DFT results

With HSE06, we obtain for a Ga vacancy near the HfO2/GaAs(110) interface (interface 2 (lower GaAs (110) vs HfO2), 3.3 Å into GaAs, site with 4 As bonds) (remark: one site in one model; shallow levels aren't counted; the defect moves or rebonds away from this site) an equilibrium charge state with EF = E_VBM of GaAs of 3 e and a most stable defect charge when the Fermi energy is at the bottom of the GaAs conduction band of -3 e.